{"formula": "bare TiN(100)", "case": "reaction Zr(NMe2)4 → C8H23N4Zr* + H* (by C-H scission, on the surface's metal atoms; Zr(NMe2)4 = tetrakis(dimethylamido)zirconium), 1.16 nm² cell", "xc": "r²SCAN+rVV10", "remark": "crowded by its periodic images", "C-H distance at the transition state (a bond that the reaction breaks) [Å]": 1.53, "lower bound on the transition state's imaginary frequency [cm-1]": 1152, "zero-point correction to the transition-state energy (relative to the separated reactants) [eV]": -0.04}